amorphous TiSi2O6, one CH4 molecule, at one cell's bottleneck, in a ring of 2 Ti, 5 Si and 7 O atoms, centred 1.8 Å from the nearest atom of the undisturbed glass, closest contact H to O 1.99 Å, at the transition state by r2SCAN+rVV10 (remark: a learned potential made the glass; bonds of the glass change; a lower path may be missing) => harmonic wavenumber of the guest with the glass held still (highest mode) 3360 cm-1, harmonic wavenumber of the guest with the glass held still (2nd highest mode) 3160 cm-1, harmonic wavenumber of the guest with the glass held still (3rd highest mode) 3120 cm-1, harmonic wavenumber of the guest with the glass held still (4th highest mode) 2990 cm-1, harmonic wavenumber of the guest with the glass held still (5th highest mode) 1590 cm-1, harmonic wavenumber of the guest with the glass held still (6th highest mode) 1520 cm-1